First-principles data

Within r2SCAN+rVV10 with independent particles and HSE06's gap, at long wavelengths, InBr (Cmcm) is found to have a long-wavelength birefringence in the independent-particle approximation of 0.316 and a n(0) (IPA) of 2.72. Within r2SCAN with independent particles and HSE06's gap, at long wavelengths, CdSiSe2S (C2/m) is found to have a long-wavelength birefringence in the independent-particle approximation of 0.087 and a n(0) (IPA) of 2.33.